DFT results

Zn vacancy near the interface of amorphous Al2O3 on ZnO(11-20), z = 2.3 Å into ZnO, with z = 0 at interface 1 / HSE06 hybrid DFT (remark: one site in one model; this method missed its lab check) / thermodynamic charge transition level ε(+1/-1) referenced to the ZnO valence band maximum: 1.24 eV / thermodynamic charge transition level ε(-1/-2) referenced to the ZnO valence band maximum: 1.36 eV